{"formula": "Cd3Be2Se2Te3", "sg": "Imm2, no. 44", "case": "at 2 GPa", "xc": "DFT-r2SCAN", "frequency of the lowest Γ-point optical mode (negative values denote imaginary frequencies) [cm-1]": 21.96, "mean clamped-ion dielectric constant": 6.969, "mean long-wavelength refractive index": 2.640}
{"formula": "ZnCd2SeSTe", "sg": "C2, no. 5", "xc": "r2SCAN+D4", "volume per atom [Å^3/atom]": 27}
{"formula": "AlLa4Mg", "sg": "P4/mmm, no. 123", "xc": "DFT-r2SCAN", "Drude plasma energy ħω_p averaged over directions [eV]": 3.525, "ħω_p,ab [eV]": 4.054, "intraband plasma energy for polarisation parallel to the c axis [eV]": 2.098, "product of resistivity and electron mean free path, averaged over directions [10⁻¹⁶ Ω m²]": 14.74, "product of resistivity and electron mean free path in the ab plane [10⁻¹⁶ Ω m²]": 11.46, "ρ0 × λ (∥ c) [10⁻¹⁶ Ω m²]": 34.57}
{"formula": "Ni2RuY3", "sg": "P4/mmm, no. 123", "xc": "DFT-r2SCAN", "remark": "without LO-TO splitting", "highest optical phonon frequency at Γ [cm-1]": 201}
{"formula": "VZr2N3", "sg": "Amm2, no. 38", "case": "constrained to the Nb2VN3 lattice", "xc": "DFT-HSE06", "electronic DOS in a window of about ±0.2 eV centered on the Fermi energy [states/eV per atom]": 0.285}
{"formula": "In2Bi", "sg": "P63/mmc", "experiment": "a = 5.496, c = 6.579 Å (C7)", "xc": "DFT-r2SCAN", "remark": "doubtful: the k-mesh, or the interpolation on it, may be too coarse", "lattice parameter along the a axis [angstrom]": 5.475, "lattice constant c [angstrom]": 6.687}
{"formula": "Sr4SeS2Te", "sg": "Pmmm, no. 47", "case": "constrained to the Ba4SeS2Te lattice", "xc": "DFT-HSE06", "computed smallest direct gap [eV]": 3.158}
{"formula": "Nb3P2", "sg": "P4/mbm", "xc": "MACE-MPA-0 (machine-learned potential)", "ΔEf [eV per atom]": -0.9}
{"formula": "MgCd2S3", "sg": "P-3m1", "xc": "r2SCAN+D3(BJ)-ATM", "total (electronic + ionic) dielectric constant": 22}
{"formula": "PdRb2F5", "sg": "P4/mmm, no. 123", "xc": "SevenNet-l3i5 (machine-learned potential)", "ΔEf [eV per atom]": -2.2}
{"formula": "Cu2AgIr", "sg": "Pmm2, no. 25", "xc": "mBEEF", "ΔEf [eV per atom]": 0.3}
{"formula": "Ni2ZrSc", "sg": "Amm2, no. 38", "xc": "DFT-r2SCAN", "volume per atom [Å^3/atom]": 16}
{"formula": "AlAg3", "sg": "Cmmm, no. 65", "case": "constrained to the Zn3Al lattice", "xc": "optPBE-vdW", "remark": "without LO-TO splitting", "highest optical phonon frequency at Γ [cm-1]": 265}
{"formula": "Sr2Zn2GeSn", "sg": "P-6m2", "xc": "PET-OMat-S (machine-learned potential)", "c44 [GPa]": 28.08, "VRH Poisson's ratio": 0.206, "vL (polycrystal) [km/s]": 3.865, "polycrystalline shear wave velocity [km/s]": 2.353, "Debye temperature from elastic constants [K]": 258.0}
{"formula": "AlMo2WC2", "sg": "P6_3/mmc, no. 194", "xc": "LAK", "remark": "doubtful: it includes the strain energy of another functional's geometry", "ΔEf [eV per atom]": 0.0}
{"formula": "ZrAgAl", "sg": "P-6m2", "xc": "DFT-r2SCAN", "electronic DOS in a window of about ±0.2 eV centered on the Fermi energy [states/eV per atom]": 0.579, "average vF [10⁵ m/s]": 4.068, "Drude plasma energy ħω_p averaged over directions [eV]": 3.829, "ħω_p,ab [eV]": 3.182, "intraband plasma energy for polarisation parallel to the c axis [eV]": 4.871, "product of resistivity and electron mean free path, averaged over directions [10⁻¹⁶ Ω m²]": 15.25}